We ran LAK on r2SCAN geometries on an In atom (bonded to 5 O; to 6 O without the defect; 2.53 Å from the defect) at an O vacancy with two H 2.1 and 4.1 Å away (charge +2; as one H on metal and a hydroxyl; the missing O was bonded to 1 In and 2 Ga; the metals nearest to the vacant site are Ga at 2.4 Å, In at 2.5 Å, Ga at 2.6 Å, In at 3.2 Å and In at 3.3 Å) in amorphous In-Ga-Zn oxide (In:Ga:Zn = 3:2:1) (remark: such values missed their lab check, which had only other elements; a learned potential made the glass; the sign means little, as η is near 1) and found that its ¹¹⁵In NMR quadrupolar coupling parameter C_Q is 151 MHz.
When the reaction HBr(g) → HBr(surface, split or whole) on initially clean monoclinic HfO2(-111) with 5.3 HBr per nm² adsorbed (A = 1.31 nm² per surface cell) is calculated with RPBE//r2SCAN+rVV10 (remark: not checked against measurements; a rebuilt layer, which a real surface needn't reach), the average ΔE of reaction over the coverage range from 3.1 per nm² to the present coverage is -0.42 eV.
When the etch step (*Ge)Ge(OH)3 + H2O(g) + NH3(g) → *GeH + Ge(OH)4(g) + NH3(g) (H2O breaking the last Ge-Ge back bond, with NH3 as the proton's relay; once the site has reacted with 2 H2O) on Ge(110), with one H on each top Ge atom (1.36 nm² cell) is calculated with rev-vdW-DF2//r2SCAN+rVV10 (remark: r2SCAN+rVV10 missed its lab check on barriers; may include the relief of strain in an etched pit), the backward barrier from a reaction intermediate is 1.31 eV.
We ran ωB97X-D3(BJ) on the reactant complex of the gas-phase protolysis Ga(C2H5)2(CH3O) + CH3OH → Ga(C2H5)(CH3O)2 + C2H6 (singlet) and found that its r_H–C (bond formed during the reaction) is 3.49 angstrom and its MBO of the H–C bond that forms in the reaction is 0.00.
We ran PBEsol on HSE06 geometries on Sc on Al's site next to Ti on Al's site in wurtzite AlN [P63mc] (charge 0, spin 1/2, about Cs symmetry, nucleus: Al with 4 N at 1.88 to 1.91 Å, 2.98 Å from the atom with the most spin, mean of 2 alike) (remark: the sign means little, as η is near 1) and found that its quadrupole coupling constant CQ(²⁷Al) is 2.86 MHz.
We ran DFT (r2SCAN) on O vacancy near the amorphous Hf0.5Zr0.5O2/amorphous SiO2 interface (2.7 Å into the amorphous Hf0.5Zr0.5O2 from interface 1, total charge +1, reaction: H in the O vacancy → the vacancy + H on a nearby anion) (remark: one path at one site in one model; only H's modes are counted; not checked against measurements) and found that its change in forward barrier height due to zero-point energy, for hydrogen is 0.055 eV, its zero-point correction to the forward migration or reaction barrier for ²H is 0.039 eV, its ZPVE correction to the reverse reaction barrier with H is -0.046 eV, its change in reverse barrier height due to zero-point energy, D case is -0.033 eV, its zero-point energy contribution to ΔE of reaction, with hydrogen is 0.101 eV and its ΔZPE of reaction for D is 0.071 eV.
When a palladium-for-cadmium substitution (PdCd) in cubic ordered Mg0.75Cd0.25Te [#215] (ordered phase of the alloy) is calculated with DD-RSH-CAM, the maximum stable charge state is 1 e and the q_min (lowest stable charge state) is -2 e.
When a Ga atom (bonded to 4 O; 3.76 Å from the defect) at an O vacancy holding two H (charge 0; as two H on metals; the missing O was bonded to 2 Ga and 2 Zn; nearest metals Ga at 2.2 Å, Ga at 2.4 Å, Zn at 2.5 Å, Zn at 2.6 Å and Ga at 3.6 Å) in gallium zinc oxide (amorphous, 2 Ga per 1 Zn) is calculated with DFT (r2SCAN) (remark: not checked against measurements; a learned potential made the glass; with the core hole its sign may differ), the initial-state chemical shift of the Ga 1s binding energy from its mean in the defect-free film is -0.07 eV and the initial-state gallium 1s core-electron binding energy minus that of the same atom without the defect is 0.07 eV.